First-principles data

amorphous InGaZnO$_4$ cooled from the melt at 270 K/ps, Ga atom (with a share of the trapped electrons; neighbours O at 1.85 and 1.87 Å; H at 1.68 Å; nearest metal In at 2.62 Å; 1.59 Å from the defect) at an O vacancy with one H 2.7 Å away (charge -1; as H on metal; the missing O was bonded to 1 In, 1 Ga and 1 Zn; the metals nearest to the vacant site are In at 1.3 Å, Ga at 1.6 Å, Zn at 2.7 Å, In at 3.1 Å and Ga at 3.4 Å); DFT (r2SCAN) (remark: a learned potential made the glass; metals trap two of the electrons, and in HSE06 such forms are almost never as stable as charge +1); sphere-projected s population difference for the same atom (defective minus defect-free) 0.17
O vacancy near the amorphous HfO$_2$/amorphous SiO$_2$ interface (model 2), 5.3 Å into the amorphous SiO2 from interface 1, total charge 0, reaction: Si-Si + H2O → Si-OH + H-Si; HISS (remark: one path at one site in one model; not checked against measurements); energy of the initial state with respect to the neutral site plus free H$_2$O -0.13 eV; relative energy of the transition state (zero: separated neutral site and H$_2$O gas molecule) 1.01 eV; final-state energy relative to the isolated neutral site and gas-phase H$_2$O -2.00 eV